Simulation summary

Crystal  Symmetry  Theory  Atomic volume [Å^3/atom]
orthorhombic LaTa5N4  Pmmm  DFT (r2SCAN)  14
tetragonal YCoSn  P4/nmm  DFT (r2SCAN)  22
tetragonal TaMoO4  I41md  DFT (r2SCAN)  12
orthorhombic ScNi4Si3  Cmc21  DFT (r2SCAN)  13
monoclinic ZnRu2O5  Cc  DFT (r2SCAN)  10
LaSmSiO5  P21/c  r2SCAN+rVV10  14
hexagonal Zr2PON  P63mc  r2SCAN+rVV10  14
cubic NaBaGeTaO6  F-43m  DFT (r2SCAN)  12
triclinic AgSc2O2(PO4)  P-1  r2SCAN+rVV10  12
monoclinic CaPt3P2F2  Pc  DFT (r2SCAN)  16
monoclinic CoZrRuO6  P21/c  r2SCAN+U  10
orthorhombic Cr3SiTe4  Cmmm  DFT (r2SCAN)  31